{"compound": "celestine (SrSO4)", "space_group": "Pnma", "method": "DFT-r2SCAN", "position of the strongest infrared absorption band [cm-1]": 1062, "intensity of the strongest IR band [km/mol]": 831, "sum of IR intensities [km/mol]": 3255, "ω_LO,max [cm-1]": 1263}
{"compound": "silver orthoborate", "space_group": "R-3c", "method": "DFT-r2SCAN", "position of the strongest infrared absorption band [cm-1]": 1220, "intensity of the strongest IR band [km/mol]": 2315, "sum of IR intensities [km/mol]": 4023, "ω_LO,max [cm-1]": 1289}